ordered Sn0.5Ge0.25Si0.25 [P-4m2]; GFN1-xTB (tight binding); bulk modulus B: 66 GPa
W3Nb [P2/m]; PET-OMAD-S (machine-learned potential); bulk modulus B: 258 GPa
V2IrNiSi2 [R3m]; PET-OMat-S (machine-learned potential); bulk modulus B: 160 GPa
ReSSe [P-6m2]; rev-vdW-DF2; bulk modulus B: 42 GPa
CaPbZr2O6 [Amm2]; PBEsol; bulk modulus B: 122 GPa
Th2Cu [I4/mcm]; PBEsol; bulk modulus B: 82 GPa
PdCo3GeSi3 [R3]; PET-OMat-S (machine-learned potential); bulk modulus B: 181 GPa
MnFeCo3Ni3 [P-4m2]; MEAM (force field); bulk modulus B: 189 GPa